the gas-phase dissociative electron attachment e⁻ + TaH2Cl → TaH2⁻ + Cl | B2GP-PLYP-D3(BJ)//ωB97X-D3(BJ) (remark: not checked against measurements; a ground state's spin is unsure; spin-contaminated) | thermochemical threshold at 0 K: 4.49 eV
otherwise H-covered Si(001)-2×1, with one Sb atom in the nearest like top site that isn't bonded to the site, reaction SiHCl3(g) → SiHCl2* + Cl* (dissociative adsorption) at the two atoms of one dimer (bare Si and bare Si), no H on Sb, 2.36 nm² cell | rev-vdW-DF2//r²SCAN+rVV10 (remark: not checked against measurements) | adsorption energy prior to reaction, negative for binding: -0.40 eV | ΔE_rxn from the separated reactants to the product: -2.29 eV
amorphous Ga-Zn oxide (Ga:Zn = 1:2), Zn atom (bonded to 4 O and 1 H; to 5 O without the defect; 1.66 Å from the defect) at an O vacancy holding one H (charge -1; as H on metal; the missing O was bonded to 2 Ga and 1 Zn; nearest metals Ga at 1.6 Å, Ga at 1.7 Å, Zn at 2.1 Å, Zn at 2.6 Å and Zn at 3.5 Å) | HSE06 on r²SCAN geometries (remark: such values missed their lab check; a learned potential made the glass; metals trap two of the electrons, and in HSE06 such forms are almost never as stable as charge +1) | electric quadrupole interaction constant C_Q(⁶⁷Zn): 22.4 MHz
an O vacancy near the interface of amorphous Al2O3 on bixbyite In2O3(001), 2.4 Å into the bixbyite In2O3 from interface 1, total charge 0, reaction: the O vacancy + H2 → 2 H on its cations | HISS (remark: one path at one site in one model; not checked against measurements) | forward reaction barrier: 0.40 eV
gas-phase dissociative ionization e⁻ + ZrCpH3 → ZrCpH2 + H⁺ + 2 e⁻ | PBE0-D3(BJ)//ωB97X-D3(BJ) (remark: not checked against measurements) | thermochemical threshold at 0 K: 16.61 eV
reaction Ti(CH3CH(CH3)O)2(NH2)* → Ti(CH3CH(CH3)O)(NH2)* + CH3CH(CH3)O* on N/Ti-terminated TiN(100) | r²SCAN+rVV10//rev-vdW-DF2 (remark: this method puts whole depositions too far uphill) | energy change of the surface reaction, each species adsorbed on its own: 0.91 eV
surface reaction SiHI_ads → SiI_ads + H_ads on single-crystal Cu(111) | harmonic transition-state theory on r²SCAN+rVV10//rev-vdW-DF2 (remark: the same calculation in rev-vdW-DF2 missed its lab check on barriers) | log10 k_fwd (s⁻¹) at 200 °C: 8.9 | log10 k_fwd (s⁻¹) at 300 °C: 9.6 | log10 k_fwd (s⁻¹) at 400 °C: 10.0 | log₁₀(k_−1/s⁻¹), reverse step, per site with θ = 1 for each reacting adsorbate, T = 300 °C: 10.1
the gas-phase dissociative electron attachment e⁻ + GeHMeCl → GeMeCl + H⁻ | ωB97M-V//ωB97X-D3(BJ) (remark: not checked against measurements) | thermochemical threshold at 0 K: 1.01 eV